Computed values

Within r²SCAN, bromine at an interstitial site in MoN (space group Pnma) (lowest-energy site, Br kicks out N and occupies its site, Br coordinated by 6 Mo and 8 N, host N displaced off-lattice) is found to have a lowest of the three local vibrational mode energies of Br (host atoms fixed) of 33 meV, a second-lowest of the three local vibrational mode energies of Br (host atoms fixed) of 35 meV and a ħω_max of the three Br modes (fixed host) of 35 meV.
Within r²SCAN, Br$_{i}$ migration in TiSi$_{2}$ (space group Cmcm) (Br displacing Si from its lattice site at rest, top saddle point for migration within (010), 8 Si + 2 Ti neighbours, Si host atoms off their ideal sites) is found to have a lower Br vibrational frequency ħω normal to the jump path in a rigid host lattice of 16 meV and an upper local-mode energy ħω_⊥ of bromine transverse to the path (frozen host) of 31 meV.